hybrid DFT (HSE06) run on monoclinic ZrO2 (P21/c), C on O's site next to Ge on Zr's site, charge -1, spin 1/2, on the O site with 4 Zr at a mean 2.21 Å, about C1 symmetry, nucleus: Zr with 6 O at 2.05 to 2.30 Å and 1 C at 2.37 Å, 2.37 Å from the atom with the most spin (remark: this charge is never the stable one) finished: f-electron spin density integrated over the atomic PAW sphere = 0.001 electrons
hybrid DFT (HSE06) run on HfO4Zr (Pc, No. 7), C dopant on an O site neighboring an Y dopant on a Zr site, polar orthorhombic phase, Hf and Zr in alternate (001) planes, charge +2, spin 1/2, on the O site with 2 Hf and 2 Zr at a mean 2.19 Å, about C1 symmetry, nucleus: Zr with 6 O at 2.06 to 2.19 Å and 1 C at 2.34 Å, 2.34 Å from the atom with the most spin finished: f-electron spin density integrated over the atomic PAW sphere = 0.001 electrons
hybrid DFT (HSE06) run on monoclinic HfO2 (P2_1/c, No. 14), C dopant on an O site neighboring a Zr dopant on a Hf site, charge -1, spin 1/2, on the O site with 4 Hf at a mean 2.20 Å, about C1 symmetry, nucleus: Zr with 6 O at 2.06 to 2.30 Å and 1 C at 2.18 Å, part of the defect, 2.18 Å from the atom with the most spin (remark: this charge is never the stable one) finished: f-electron spin density integrated over the atomic PAW sphere = 0.002 electrons